Cs2Rb2BeAs2 [R-3m] by BEEF-vdW => CBM effective mass 0.27 m_0